Computed values

Crystal & Space group & Theory & Closest approach in energy of the top valence band to the next lower band around the VBM [eV] & Lowest hole effective mass in any crystal direction [mₑ] & Absolute VBM offset between spin channels [eV] & Vertical energy spacing from the valence band edge to the next band below [eV] \\
\hline
Mg5O5HF & P-3m1 & r2SCAN+rVV10 & 0.00 & 2.49 & 0.00 & 0.00 \\
NaBiTiO4 & P2/c & r2SCAN+rVV10 & 0.06 & 0.78 & 0.00 & 0.37 \\